RuAl(110)/Pca2_1-Hf<sub>0.5</sub>Zr<sub>0.5</sub>O<sub>2</sub>(001)/RuAl(110) heterostructure under short-circuit boundary conditions, 8 cation planes thick, ordered alloy, CsCl-type RuAl strained to fit the film, abrupt single-domain model, polarization counted from cubic fluorite, with 1/2 F added for each outermost cation at its top interface, polarized away from the top interface by r2SCAN+rVV10 (remark: not checked against measurements) -> polarisation along the film normal at mid-thickness as a proportion of its bulk value 103 %
a shorted capacitor of polar (Pca21) Hf0.5Zr0.5O2 (001) on Ti-ended TiN(111) and under RuAl(110), 8 cation planes thick, ordered alloy, rock-salt TiN and CsCl-type RuAl strained to fit the film, abrupt single-domain model, polarization counted from cubic fluorite, polarized away from the top interface by r2SCAN+rVV10 (remark: not checked against measurements; the film became distorted at an interface) -> polarisation along the film normal at mid-thickness as a proportion of its bulk value 80 %
ferroelectric o-phase (Pca21) ZrO<sub>2</sub> (111) layer between two grounded Ru (0001) contacts, 6 cation planes thick, hcp Ru strained to fit the film, abrupt single-domain model, polarization counted from cubic fluorite, with 1/2 O added for each outermost cation at its top interface, polarized toward the top interface by r2SCAN+rVV10 (remark: not checked against measurements) -> polarisation along the film normal at mid-thickness as a proportion of its bulk value 124 %
a shorted capacitor of wurtzite Al0.67Sc0.33N (0001) between Ni(111) electrodes, 8 cation planes thick, ordered alloy with zigzag chains of the rarer cation, fcc Ni strained to fit the film, abrupt single-domain model by r2SCAN+rVV10 (remark: not checked against measurements) -> polarisation along the film normal at mid-thickness as a proportion of its bulk value 101 %
ferroelectric o-phase (Pca21) ZrO<sub>2</sub> (001) layer between two grounded Au (111) contacts, 8 cation planes thick, fcc Au strained to fit the film, abrupt single-domain model, polarization counted from cubic fluorite by r2SCAN+rVV10 (remark: not checked against measurements; an electrode reconstructed) -> polarisation along the film normal at mid-thickness as a proportion of its bulk value 104 %
ferroelectric o-phase (Pca21) ZrO<sub>2</sub> (001) layer between two grounded W (110) contacts, 8 cation planes thick, bcc W strained to fit the film, abrupt single-domain model, polarization counted from cubic fluorite, with 1/2 O added for each outermost cation at its top interface, polarized toward the top interface by r2SCAN+rVV10 (remark: not checked against measurements) -> polarisation along the film normal at mid-thickness as a proportion of its bulk value 93 %
wurtzite-phase Al<sub>0.86</sub>B<sub>0.14</sub>N (0001) layer between two grounded N-terminated TaN (111) contacts, 8 cation planes thick, ordered alloy with zigzag chains of the rarer cation, rock-salt TaN strained to fit the film, single domain by r2SCAN+rVV10 (remark: not checked against measurements; an electrode reconstructed; an interface reacted) -> polarisation along the film normal at mid-thickness as a proportion of its bulk value 102 %
wurtzite Al<sub>0.67</sub>Sc<sub>0.33</sub>N(0001) film sandwiched between two Pt(111) electrodes under short-circuit boundary conditions, 8 cation planes thick, ordered alloy with zigzag chains of the rarer cation, fcc Pt strained to fit the film, abrupt single-domain model, with W in place of the metal of the electrode's first plane at its top interface, polarized toward the top interface by r2SCAN+rVV10 (remark: not checked against measurements; an electrode reconstructed) -> polarisation along the film normal at mid-thickness as a proportion of its bulk value 99 %